First-principles data

MS2 run on TaSiC2 (P63mc, No. 186) (remark: doubtful: it includes the strain energy of another functional's geometry) finished: E_form = 0.18 eV/atom
DFT (LDA) run on ZrSSe (C2/m, No. 12) (remark: doubtful: it includes the strain energy of another functional's geometry) finished: E_form = -1.50 eV/atom
DFT-r2SCAN run on rubidium tetrafluoroaluminate (Pmmn, No. 59) finished: E_form = -3.68 eV/atom
DFT-PBEsol run on Na2AuAgZn2 (P-6m2) (remark: doubtful: it includes the strain energy of another functional's geometry) finished: E_form = -0.04 eV/atom
DFT-PBEsol run on SrCd2Ag (P4/mmm) finished: E_form = -0.16 eV/atom
DFT-PBEsol run on TiSiC2 (P63mc, No. 186) finished: E_form = -0.09 eV/atom
DFT-PBE run on Ti3C2Cr (P63/mmc, No. 194) (remark: doubtful: it includes the strain energy of another functional's geometry) finished: E_form = -0.48 eV/atom
DFT-PBE run on tetragonal PdO (P42/mmc) finished: E_form = -0.41 eV/atom [observed: formation enthalpy -115 kJ/mol]
MACE-MPA-0 (machine-learned potential) run on MnHg2Ge2 (Fmmm) (remark: not the ground state) finished: E_form = 0.11 eV/atom
DFT-PBE run on GeSnO4 (P21, No. 4) finished: E_form = -1.45 eV/atom
DFT-PBEsol run on MnFePb4 (I422) finished: E_form = 0.27 eV/atom
DFT (LDA) run on NiCuAl2 (P4mm, No. 99) (remark: doubtful: it includes the strain energy of another functional's geometry) finished: E_form = -0.34 eV/atom
DFT-r2SCAN run on InGaAl2O6 (Cm, No. 8) (remark: doubtful: it includes the strain energy of another functional's geometry) finished: E_form = -2.61 eV/atom
DFT-PBE run on Ti2VTa2C5 (R-3m, No. 166) finished: E_form = -0.72 eV/atom
DFT-PBE run on ZrWN2 (P-3m1, No. 164) finished: E_form = -0.75 eV/atom
DFT-PBEsol run on NiFe (R-3m, No. 166) (remark: doubtful: it includes the strain energy of another functional's geometry) finished: E_form = 0.03 eV/atom
PBE+D3(BJ) run on Nb2WMoS8 (Pmm2, No. 25) finished: E_form = -1.07 eV/atom
PET-OMat-S (machine-learned potential) run on RuCoAl (I4mm, No. 107) finished: E_form = -0.26 eV/atom
PBE+U run on Na10GdSn12 (I-43m) finished: E_form = -0.27 eV/atom
rev-vdW-DF2 run on boron nitride (P63/mmc, No. 194), starting prototype: NiAs finished: E_form = 0.40 eV/atom [observed: BN (hexagonal (graphite-like), P63/mmc): formation enthalpy -254 kJ/mol, or -1.32 eV/atom]
DFT-PBEsol run on Ca2LaNbO6 (Pmm2) finished: E_form = -2.93 eV/atom
DFT-PBEsol run on Sn2SiGe3 (P3m1, No. 156) finished: E_form = 0.13 eV/atom
DFT-PBEsol run on BiRuFe2O6 (R3, No. 146) finished: E_form = -1.08 eV/atom
PET-OMAD-S (machine-learned potential) run on ZrNbC2 (P4/mmm, No. 123) finished: E_form = -0.81 eV/atom